First-principles data

| compound | space group | case | theory | result |
|---|---|---|---|---|
| tetragonal Ti-Al compound Ti$_{5}$Al$_{11}$ | P4mm, no. 99 | ε = +3.6% along [110], all other strain components zero | EAM (force field) | E(ε) − E(0) 12.02 meV atom⁻¹; uniaxial tensile stress (negative in compression) 5.787 GPa |
| rhombohedral La2 S1 Te2 | R$\bar{3}$m, no. 166 | (0001) plane strained biaxially by +1.5% | HSE06+D3 | computed minimum direct energy gap 1.989 eV; reciprocal of the direction-averaged inverse hole effective mass 1.217 m0; E(ε) − E(0) 2.890 meV atom⁻¹; average in-plane stress (tensile positive) 0.842 GPa |
| MnPt4Cu3 | Pmmm | - | BEEF-vdW | density of electronic states g(E) within roughly 0.2 eV on either side of the Fermi level 0.614 states/eV per atom; near-E$_{F}$ spin polarization 27.35 %; largest on-site spin moment 3.718 μB |
| monoclinic Ta-Nb compound Ta$_{3}$Nb$_{7}$ | C2/m, no. 12 | - | BEEF-vdW | density of electronic states g(E) within roughly 0.2 eV on either side of the Fermi level 1.455 states/eV per atom |